Q: What does r²SCAN+SOC give for the (10-10) surface of SrPd2Ga in P63/mmc (3.8 Å film)?
A: The electronic DOS in a window of about ±0.2 eV centered on the Fermi energy is 0.571 states/eV per atom.

Q: What does vdW-DF-C09 give for HfNb2Si2 in P4/mbm?
A: The electronic DOS in a window of about ±0.2 eV centered on the Fermi energy is 0.228 states/eV per atom.

Task: estimate the DFT-r2SCAN result for a (110) slab of YbPtSb in F-43m (11.5 Å film) (remark: doubtful).
Answer: electronic DOS in a window of about ±0.2 eV centered on the Fermi energy 5.561 states/eV per atom

Task: estimate the DFT-PBEsol result for a (010) slab of Sc6PtCu5 in Cmmm (20.5 Å film).
Answer: electronic DOS in a window of about ±0.2 eV centered on the Fermi energy 0.769 states/eV per atom